DFT results

Mg-doped Σ7 (321)[-111] symmetric tilt grain boundary in fcc Ir, one solute atom per 0.83 nm² by r²SCAN (remark: not checked against measurements) → free-surface segregation energy from a substitutional site in bulk Ir (negative if bound) (solute left where the cleavage finds it) -0.38 eV